Simulation summary

formula, space group, case, method, remark, result
Cs2MoOBr5, I4mm, "(100) surface, 11.2 Å film", DFT (LDA), -, ionization potential 5.30 eV
BaSrPd2P2, P-3m1, "(11-20) surface, 6.2 Å film", DFT (r2SCAN), -, mean nearest-neighbour (NN) spacing 2.623 Å; film thickness measured between the outermost atomic centers 4.480 Å; minimum nearest-neighbour distance 2.309 Å
Mo2Si3C5, Cm, "neutral Mo vacancy, 30-atom cell, from the pure elements", DFT (PBEsol), -, defect formation enthalpy ΔHf 2.47 eV
SnZnNb4C2(11-20) slab, P-6m2, 7.9 Å film, DFT (r2SCAN), -, E_vac − EF 3.74 eV
Ga2Ti2Y(100) slab, I4/mmm, 8.0 Å film, hybrid DFT (HSE06), -, E_vac − EF 3.61 eV
HfSc3C2Sb2(11-20) slab, P3m1, 8.4 Å film, r2SCAN+SOC, -, average DOS within approximately ±0.2 eV of the Fermi level 0.379 states/eV per atom
Bi3In3Ni4, Pm, -, DFT (r2SCAN), -, average DOS within approximately ±0.4 eV of the Fermi level 0.553 states/eV per atom
Pt3Zn2, P4/mmm, "(110) surface, 6.0 Å film", hybrid DFT (HSE06), -, calculated energy band gap 0.00 eV
Ni4Pt2FeMn, Pmm2, "Pb on the Pt site (Pb_Pt) (next to 4 Mn, 6 Ni and 2 Pt), 1 in 8", r2SCAN+rVV10, -, average DOS within approximately ±0.4 eV of the Fermi level 0.483 states/eV per atom; spin polarization near the Fermi level -37.42 %; highest spin moment of any atom 3.921 Bohr magnetons
FeMnBr4, R-3m, -, r2SCAN+rVV10, -, average DOS within approximately ±0.4 eV of the Fermi level 0.374 states/eV per atom; spin polarization near the Fermi level -99.99 %; highest spin moment of any atom 4.597 Bohr magnetons
alpha-AlTi3C2, -, -, hybrid DFT (HSE06), -, average DOS within approximately ±0.4 eV of the Fermi level 0.231 states/eV per atom
NbFeNi2, I4/mmm, -, hybrid DFT (HSE06), doubtful: it includes the strain energy of another functional's geometry, formation energy -0.09 eV atom⁻¹
Sr3SeTe2, C2/m, "P on the Se site (P_Se), 1 in 5", SevenNet-l3i5 (machine-learned potential), -, energy of substitution 2.07 eV
ZrNb2N3, R32, "neutral Nb vacancy (site 2 of 2), 48-atom cell, from the pure elements", DFT (PBEsol), -, defect formation enthalpy ΔHf 1.42 eV
AlB2-type BaGa2, P6/mmm, "(11-20) surface, 8.7 Å film", TM, doubtful, average DOS within approximately ±0.2 eV of the Fermi level 0.651 states/eV per atom
RhIrNb2, P4/mmm, "Ta on the Nb site (Ta_Nb), 1 in 16", PET-OMat-S (machine-learned potential), -, energy of substitution -0.21 eV
PdFeCl4, I-4, "Cr substituting for Fe, 1 in 4", r2SCAN+rVV10, -, energy of substitution 0.11 eV
Ga2InPtLa(100) slab, P4/nmm, 8.8 Å film, optB86b-vdW, doubtful: it includes the strain energy of another functional's geometry, surface formation energy 1.15 J/m²
SnP2O6F2, P-3, "Ge on the P site (Ge_P), 1 in 6", TM, -, total spin magnetic moment of the cell 1 Bohr magnetons; highest spin moment of any atom 0.190 Bohr magnetons
Al2VNb, P4/mmm, -, DFT (r2SCAN), -, formation energy -0.32 eV atom⁻¹
N2S3Cl2, P21, -, HSE06+D3, -, V/N 22.2 Å³/atom
Na2B2Se7, P-1, "Sr substituting for Na, 1 in 8", r2SCAN+D3(BJ)-ATM, -, energy of substitution -1.32 eV
zinc-blende AlAs, F-43m, "Ir on the Al site (Ir_Al), 1 in 27", DFT (r2SCAN), doubtful, total spin magnetic moment of the cell 0.250 Bohr magnetons; highest spin moment of any atom 0.096 Bohr magnetons
Fe3V2Ta(101) slab, P4/mmm, 10.7 Å film, hybrid DFT (HSE06), doubtful: it includes the strain energy of another functional's geometry, surface formation energy 3.31 J/m²